Computed values

TiCoNiZn (F-43m); HSEsol; computed band gap 0.0 eV
C4H20B4Cl2N2O6 (P-1); DD-RSH-CAM; computed smallest direct gap 8.330 eV